Calculated properties

| Compound | Space group | System | Functional | Maximum drift velocity of electrons [10⁷ cm/s] | Field at which electrons reach 90% of their maximum velocity [kV/cm] | Field at the electrons' peak velocity [kV/cm] | Fall of the electrons' velocity between the field of its maximum and twice that field [%] | Drift velocity of electrons at 100 kV/cm [10⁷ cm/s] | Mean energy of electrons at 100 kV/cm [eV] |
|---|---|---|---|---|---|---|---|---|---|
| wurtzite ZnSe | #186 | bands: hse06, direction: fastest, kelvin: 300, field: 100, length: 50 | ensemble Monte Carlo (on r²SCAN's valleys corrected by HSE06) | 1.81 | 22 | 28 | 33 | 0.86 | 1.111 |